crystal, system, functional, remark, ¹⁷O C_Q [MHz], quadrupolar asymmetry parameter η_Q
amorphous InGaZnO4 of low density (5.53 g/cm³), "O atom (bonded to 2 In, 1 Ga and 1 Zn at 1.90 to 2.22 Å), defect-free, quenched sample 6", r2SCAN, such values missed their lab check; a learned potential made the glass, 2.86, 0.66